TaN [I41md], (110) surface, 13.3 Å film by HSE06 => calculated band gap 0.80 eV [expt.: bulk TaN (ε, hexagonal B35): band gap = 0 eV (a metal, no gap)]
tetragonal Tl2CdGeSe4(001) surface [I-42m, No. 121], 13.4 Å film by HSE06 => ionization potential 5.66 eV
trigonal potassium hafnium oxide (K4Hf5O12) [P-3m1, No. 164], neutral O-site vacancy (V(O)) (3-fold site), 42-atom cell, from the pure elements by MACE-MPA-0 (machine-learned potential) => formation energy 6.02 eV
triclinic Pb3SnS2Se2 [P-1, No. 2], Bi-for-Pb substitution (Bi(Pb)) (next to 4 S and 2 Se), 1 in 12 by HSE06 => calculated widest gap near the Fermi level 0.355 eV, calculated gap between filled and empty levels 0.000 eV
tetragonal Ta-Mo compound Ta4Mo5(110) surface [I4/mmm, No. 139], 6.8 Å film by HSE06 => calculated band gap 0.00 eV
hexagonal titanium chromium silicide (Ti3Cr2Si3) [P63/mcm, No. 193], neutral interstitial H atom (H(i)), 32-atom cell, from the pure elements by mBEEF (remark: doubtful: it includes the strain energy of another functional's geometry) => formation energy -0.36 eV
rhombohedral In2Sb2S3Te3 [R3m, No. 160] by rVV10 => bulk modulus 36 GPa
trigonal Au6GeBi2 [P-3m1, No. 164] by r2SCAN => density of states within about 0.2 eV of the Fermi level 0.308 states/eV per atom
trigonal HfSnS2Te2 [P-3m1, No. 164], neutral Te-site vacancy (V(Te)), 24-atom cell, from the pure elements by r2SCAN+D3(BJ) => formation energy 3.29 eV
hexagonal Co-Sn compound CoSn(10-10) surface [P63/mmc, No. 194], 10.0 Å film by PBEsol => surface energy 1.45 J/m2
Ge2Sb2SeTe4 [Cm], Sn substituting for Sb (next to 2 Se and 4 Te), 1 in 8 by r2SCAN (remark: doubtful) => substitution energy -0.30 eV
monoclinic InGaPSb [Cm, No. 8], neutral In-site vacancy (V(In)) (next to 1 P and 3 Sb), 36-atom cell by r2SCAN => calculated gap between filled and empty levels 0.000 eV